Within HSE06 on r2SCAN geometries, the threading edge dislocation (TED) in GaN (gallium nitride) (space group P6₃mc) (Burgers vector 1/3⟨11-20⟩, line along [0001], glide plane (1-100), core structure: 5/7 ring, dipole array with cores 17 Å apart) (remark: this method missed its lab check) is found to have an energy of the highest occupied state above the bulk valence band maximum, for a bulk band gap of 3.21 eV of 1.33 eV and a lowest unoccupied level relative to the bulk VBM (bulk band gap 3.21 eV) of 3.02 eV. The (0001) Shockley partial with b = 1/3⟨1-100⟩ and 90° character in InN (indium nitride) (space group P6₃mc) (Burgers vector 1/3⟨1-100⟩, line along ⟨11-20⟩, glide plane (0001), core structure: glide set, with the double-period reconstruction, dipole array with cores 17 Å apart) was studied in HSE06 on r2SCAN geometries (remark: this method missed its lab check; the cell has little or no gap, so it may not be converged; bands overlap or are partly filled), where its highest occupied level relative to the bulk VBM, over both cores (bulk band gap 0.68 eV) equals 1.22 eV and its LUMO energy above the bulk valence-band edge, both cores considered, with a bulk bandgap of 0.68 eV equals 1.33 eV.